Simulation summary

According to DFT-r2SCAN, Si substituting for Sc at the Σ5 (310)[001] symmetric tilt grain boundary in L12 Al3Sc (0.95 solute atoms per nm²) (remark: not checked against measurements) has an E_seg at the most stable site vs. the same site type in bulk Al3Sc (negative if bound) of -1.41 eV.